r2SCAN predicts that the (103) surface of CaNi2As2 (I4/mmm) (ending in Ni over As) has a surface formation energy of 0.7 J m⁻². r2SCAN predicts that the tetragonal O6 Sc2 Sr3(0 0 1) surface (I4/mmm) (top layer O, then Sr) has a surface formation energy of 0.9 J m⁻².